Simulation summary

| crystal | space group | system | theory | result |
|---|---|---|---|---|
| Ge4Si | Imma | +3% biaxial strain in the (001) plane, other dimensions held | Tersoff (force field) | energy relative to the unstrained cell 21.95 meV/atom; mean in-plane stress, positive in tension 4.978 GPa |
| ordered Ge₁.₅Si₁.₅N₄ | P6̄, No. 174 | +1.5% biaxial strain in the (0001) plane, other dimensions held | PET-OMat-S+D3(BJ) (machine-learned potential) | energy relative to the unstrained cell 7.776 meV/atom; mean in-plane stress, positive in tension 7.089 GPa |
| ordered Sn₀.₃₇₅Si₀.₁₂₅Ge₀.₅ | Cm, No. 8 | +1% biaxial strain in the (001) plane | DFT (PBE) | energy relative to the unstrained cell 1.419 meV/atom; mean in-plane stress, positive in tension 0.909 GPa |
| KSn2AsBr2 | P-6m2 | +1.2% shear strain between [0001] and [11-20] | DFT (PBE) | energy relative to the unstrained cell 0.233 meV/atom; shear stress 0.195 GPa |